Computed values

Calculations on atomic N on the stepped Ir(211) surface (1.4 N atoms/nm², most stable site) with rev-vdW-DF2 yield a height of the nitrogen atom over the uppermost atoms of the pristine surface of 1.23 angstrom, a shortest N–Ir distance of 1.85 angstrom and a N Bader charge of -0.63 e.